Formula; Symmetry; Functional; Re(ε) at 633 nm; Dielectric loss factor ε″ at 633 nm wavelength
orthorhombic Ga2Ba3Si3; #63; r2SCAN; 4.3; 12